Computed values

[G0W0 with the Bethe-Salpeter equation (from r2SCAN)] Y2O2(O2) (No. 12) (remark: estimated for the indirect exciton, with the direct one at 4.85 eV): calculated G0W0+BSE optical gap = 4.68 eV